Computed values

Q: What does r2SCAN molecular dynamics give for the recoil ejection of N from the surface of adsorbate-free HfN(100) (kick along the outward normal to the N atom, which has 5 N-Hf bonds to the surface and is outermost, 0.82 nm² cell at 0 K, one trajectory after a recoil of 9.171 eV)?
A: The highest force resisting the escape of N from the surface is 4.43 eV/Å, the upward displacement of the N atom at maximum force is 1.87 Å, the polar ejection angle θ as the N clears the surface is 0 degrees, the E_kin,∥(N) on clearing the surface is 0.00 eV, the lattice kinetic energy as the departing N atom clears the slab is 0.31 eV and the maximum substrate atom displacement at the moment of N escape is 0.07 Å.